Simulation summary

Boltzmann equation in PET-MAD, on a structure that the potential relaxed and DFT didn't gives Ru1 Si2 (space group Cmce) (temperature: 300) a mean lattice thermal conductivity at 300 K by the Boltzmann equation in a learned potential of 14.30 W/(m K), a lattice thermal conductivity in its best direction at 300 K by the Boltzmann equation in a learned potential of 14.56 W/(m K), a lattice thermal conductivity in its worst direction at 300 K by the Boltzmann equation in a learned potential of 14.10 W/(m K), a ratio of the best direction's lattice thermal conductivity to the worst's at 300 K by the Boltzmann equation in a learned potential of 1.03, a mean lattice thermal conductivity with one isotope of each element at 300 K by the Boltzmann equation in a learned potential of 14.98 W/(m K) and a mean width of the phonons, as a share of their frequency, at 300 K by the Boltzmann equation in a learned potential of 0.50 %.

Boltzmann equation in PET-MAD, on a structure that the potential relaxed and DFT didn't predicts that orthorhombic calcium hafnate (temperature: 300) has a mean lattice thermal conductivity at 300 K by the Boltzmann equation in a learned potential of 5.14 W/(m K), a lattice thermal conductivity in its best direction at 300 K by the Boltzmann equation in a learned potential of 5.98 W/(m K), a lattice thermal conductivity in its worst direction at 300 K by the Boltzmann equation in a learned potential of 4.22 W/(m K), a ratio of the best direction's lattice thermal conductivity to the worst's at 300 K by the Boltzmann equation in a learned potential of 1.42, a mean lattice thermal conductivity with one isotope of each element at 300 K by the Boltzmann equation in a learned potential of 5.16 W/(m K) and a mean width of the phonons, as a share of their frequency, at 300 K by the Boltzmann equation in a learned potential of 2.10 %.

Boltzmann equation in PET-MAD, on a structure that the potential relaxed and DFT didn't predicts that MoSi2-type OsAl₂ (temperature: 300) has a mean lattice thermal conductivity at 300 K by the Boltzmann equation in a learned potential of 22.74 W/(m K), a lattice thermal conductivity in its best direction at 300 K by the Boltzmann equation in a learned potential of 24.20 W/(m K), a lattice thermal conductivity in its worst direction at 300 K by the Boltzmann equation in a learned potential of 19.80 W/(m K), a ratio of the best direction's lattice thermal conductivity to the worst's at 300 K by the Boltzmann equation in a learned potential of 1.22, a mean lattice thermal conductivity with one isotope of each element at 300 K by the Boltzmann equation in a learned potential of 23.08 W/(m K) and a mean width of the phonons, as a share of their frequency, at 300 K by the Boltzmann equation in a learned potential of 0.70 %.